## clean amorphous Al2O3 surface, top Al atom (originally bonded to 3 O) carrying 3 Cl and 1 PMe3 (the surface has 3 H on its O atoms), 1.11 nm² cell
r2SCAN+rVV10 results
remark: a state may be metastable; one patch of a glass that a learned potential made
outward displacement of the Al atom: 1.07 Å
number of the Al atom's remaining bonds to the surface: 2